cubic Tl₂PbO₄ (Fd3̄m, No. 227) | r2SCAN + spin-orbit coupling | valence spin splitting 0.00 meV | valence spin splitting coefficient α 0.00 eV Å | conduction spin splitting 0.00 meV | conduction spin splitting coefficient α 0.00 eV Å
monoclinic V₅Fe₂ (C2/m, No. 12) | DFT-r2SCAN | elastic constant (C44) 59.1 GPa | elastic constant (C55) 77.0 GPa | elastic constant (C66) 53.7 GPa | elastic constant (C15) -29.6 GPa | elastic constant (C25) 4.2 GPa | elastic constant (C35) 29.4 GPa
Fr2In3 (I4/mmm) | DFT-r2SCAN | colour CIELAB (L*) 80 | colour CIELAB (a*) -1 | colour CIELAB (b*) 4 | colour CIELAB (C*) 4
rhombohedral Ba₂BiTaO₆ (R3̄, No. 148) | DFT-r2SCAN | electron density of states mass 1.3 m_e | effective density of conduction states at 300 K 3.8e+19 per cm³ | distance to the next conduction band 0.36 eV | hole mass 0.44 m_e | hole density of states mass 0.71 m_e | effective density of valence states at 300 K 1.5e+19 per cm³
tetragonal Na₂TiWO₆ (P4mm, No. 99) | DFT-r2SCAN | mean Bader charge (Na) 0.90 e | mean Bader charge (Ti) 2.34 e | mean Bader charge (W) 3.15 e | mean Bader charge (O) -1.22 e
monoclinic In₂UI₈ (C2/m, No. 12) | r2SCAN+rVV10 | field gradient Vzz (In) -16.9 ×10²¹ V/m² | field gradient's asymmetry (In) 0.51 | quadrupole coupling size (In) 316 MHz | highest NQR line (In) 51.6 MHz
monoclinic TlBa₂BiO₆ (C2/m, No. 12) | DFT-r2SCAN | field gradient Vzz (Bi) 2.98 ×10²¹ V/m² | field gradient's asymmetry (Bi) 1 | quadrupole coupling size (Bi) 30.4 MHz | highest NQR line (Bi) 4.63 MHz
triclinic Bi₆GaNb₃O₁₈ (P1, No. 1) | DFT-r2SCAN | shear modulus 47.5 GPa | Young's modulus 118 GPa | Poisson ratio 0.24 | density 8.24 g/cm³ | hydrostatic bulk modulus 74.6 GPa | universal anisotropy index 0.72
SrCa2V2O8 (R-3) | DFT-r2SCAN | elastic constant (C15) -3.2 GPa
tetragonal La₂Ni₄BiSb₃ (P4̄m2, No. 115) | DFT-r2SCAN | field gradient Vzz (La) 2.43 ×10²¹ V/m² | field gradient's asymmetry (La) 0.31 | quadrupole coupling size (La) 12.1 MHz | highest NQR line (La) 2.57 MHz | field gradient Vzz (Bi) -48.8 ×10²¹ V/m² | field gradient's asymmetry (Bi) 0.00
monoclinic P₂Se (Cm, No. 8) | r2SCAN+rVV10 | elastic constant (C11) 25.1 GPa | elastic constant (C12) 7.0 GPa | elastic constant (C13) 8.0 GPa | elastic constant (C22) 142 GPa | elastic constant (C23) 13.8 GPa | elastic constant (C33) 18.3 GPa
orthorhombic FeSc₂PuO₈ (Cmmm, No. 65) | r2SCAN+U shifted to the HSE06 gap | refractive index at long wavelengths 2.40 | electronic permittivity 5.77 | refractive index at 589 nm 2.64 | birefringence at long wavelengths 0.329 | birefringence at 589 nm 0.499 | onset of direct absorption at 1 per μm 2.62 eV
monoclinic CdIr₂F₁₂ (C2/c, No. 15) | DFT-r2SCAN | volume 14 Å³/atom
orthorhombic TaFeSi (Pnma, No. 62) | DFT-r2SCAN | bulk modulus 196 GPa
cubic HfFeNiAl (F4̄3m, No. 216) | DFT-r2SCAN | formation energy -0.4 eV/atom
orthorhombic C₆H₄KN₃O₃S (P2₁2₁2₁, No. 19) | r2SCAN+rVV10 | mean electron effective mass 3.80 m_e
monoclinic Ti₄InSn (C2/m, No. 12) | DFT-r2SCAN | resistivity times mean free path along worst axis 51.7 ×10⁻¹⁶ Ω m²
rhombohedral PdRuF₆ (R3̄, No. 148) | DFT-r2SCAN | distance to the next valence band of its spin 0.67 eV
rhombohedral Sr₃MgAl₈ (R3m, No. 160) | DFT-r2SCAN | shear modulus 23.2 GPa | Young's modulus 61.0 GPa | Poisson ratio 0.31 | density 3.11 g/cm³ | hydrostatic bulk modulus 54.2 GPa | universal anisotropy index 0.56
Sc2AuSe (R-3m) | DFT-r2SCAN | states at Fermi level with spin-orbit coupling 0.51 per eV per atom
triclinic Na₂AuTeI₆ (P1, No. 1) | r2SCAN+rVV10 | net magnetic moment 0.0 μB/atom
orthorhombic MgRh₂Al₁₀ (Cmcm, No. 63) | DFT-r2SCAN | interband ε2 (0.5 eV) 66 | interband ε2 (0.75 eV) 66 | interband ε2 (1 eV) 54 | interband ε2 (1.25 eV) 43 | interband ε2 (1.5 eV) 41 | interband ε2 (2 eV) 40
monoclinic Rb₃SiTe₃ (C2/m, No. 12) | r2SCAN+rVV10 | mean Bader charge (Rb) 0.78 e | mean Bader charge (Si) 0.74 e | mean Bader charge (Te) -1.03 e
rhombohedral La₂GeTe (R3̄m, No. 166) | r2SCAN+rVV10 | absorption of a small sphere in water (400 to 700 nm) 13 μm²/μm³ | absorption of a small sphere in water (700 to 1350 nm) 6.2 μm²/μm³